Simulation summary

| formula | space group | method | remark | result | experiment |
|---|---|---|---|---|---|
| N3VW | #186 | DFT (r2SCAN) | - | volume 11 Å³/atom | - |
| Al3FeSi2Y3 | #189 | DFT (r2SCAN) | - | largest atomic moment 2.17 μB; magnetisation 0.00 T; size of the spin polarisation at Fermi level 0.00 %; lead of parallel spins over the best other order -225 meV per magnetic atom | - |
| CoGa2O6Pt | #24 | r2SCAN+U | - | largest atomic moment 2.56 μB; magnetisation 0.00 T; lead of parallel spins over the best other order -3 meV per magnetic atom | - |
| calcium metaborate | #14 | DFT (r2SCAN) | - | density 3.33 g/cm³; energy above competing phases 33 meV/atom; cohesive energy 6.56 eV/atom | CaB2O4 (II, Pccn): density 2.885 g/cm³ (high-pressure form) |
| CdAt2 | P42/nmc | r2SCAN+rVV10 | - | energy of formation -0.5 eV/atom | - |
| Ag3Br6Lu | #150 | r2SCAN+rVV10 | - | theoretical least direct gap 2.38 eV | - |
| Fe8Mn4Tb | #42 | DFT (r2SCAN) | 4f moments left out | net moment 1.5 μB/atom | - |
| Cr2FeP3(210) slab | #62 | DFT (r2SCAN) | - | work function 4.5 eV | - |